Within ωB97M-V//ωB97X-D3(BJ), the gas-phase dissociation SiEtF⁻ → SiEt + F⁻ (remark: not checked against measurements) is found to have a 0 K dissociation energy of 3.38 eV.

Within rev-vdW-DF2, a cluster of 3 Cu atoms on a MoS2 monolayer (lowest form found, unreacted with the surface) (remark: the same calculation in r2SCAN+rVV10 missed its lab check) is found to have a binding energy per atom relative to isolated adatoms (positive = bound) of 0.55 eV, an energy cost of splitting off one atom as an isolated adatom of 0.92 eV, a formation energy per atom relative to the bulk metal of 1.64 eV and an average binding energy per atom of the supported cluster, free-atom reference (positive = bound) of 1.95 eV.

Within GGA-PBEsol, Ni5Ge3 (C2/c, No. 15) (r2SCAN structure, axes c < b < a) is found to have a mean Fermi velocity v_F of 3.30 ×10⁵ m/s.

An O atom (neighbours Ga at 1.84 Å (which has 3 O), Ga at 1.84 Å (4 O), Ga at 2.06 Å (5 O); 2.89 Å from the defect) at an O vacancy (charge +1; the missing O was bonded to 1 In and 2 Ga; nearest metals Ga at 1.5 Å, Ga at 1.8 Å, In at 2.2 Å, Ga at 3.4 Å and In at 3.4 Å) in amorphous In-Ga-Zn oxide (In:Ga:Zn = 1:4:1) was studied in r²SCAN (remark: a learned potential made the glass; this form is never the stable one in HSE06), where its site-projected s spin magnetisation (PAW sphere) equals 0.005 electrons and its spin-up minus spin-down p occupancy of the atom's PAW sphere equals 0.046 electrons.

TiCl4 adsorbed on bare GaN(10-10) (coverage 1.01 per nm², intact) was studied in rev-vdW-DF2//r2SCAN+rVV10 (remark: not checked against measurements; partly dissociated, with a bond stretched by over 18%), where its ΔE_ads (negative means binding) equals -3.02 eV.

Within r²SCAN, an O atom (bonded to 2 Ga and 1 Zn at 1.82 to 2.00 Å) in non-crystalline Ga-Zn oxide of metal composition Ga:Zn = 5:1 (defect-free, quenched sample 1) (remark: such values missed their lab check; a learned potential made the glass) is found to have a ¹⁷O C_Q of 5.45 MHz and an EFG asymmetry parameter η of 0.33.

gaseous B(CH2tBu)Cl2 (name: dichloro(neopentyl)borane) was studied in ωB97M-V//ωB97X-D3(BJ), where its energy change of the cation on relaxation from the neutral geometry equals -0.76 eV.

Within rev-vdW-DF2, decomposition of chemisorbed SiCl into chlorine and silicon adatoms on Rh(211) pre-covered with 23.4 silicon atoms per nm² (1.07 nm² cell) (remark: this method missed its lab check on clean surfaces' barriers; the layer has a lower arrangement that the search missed; the barrier may be far too high, as the path may not begin at the reactant's lowest pose; the surface itself rearranges; counts from the reactant's rearranged layer; the top may be too high, as its layer is in a higher form than the reactant's; only an estimate, as no saddle converged) is found to have a difference in gas-referenced transition-state energy between the covered and clean surfaces (covered − clean) of 5.65 eV.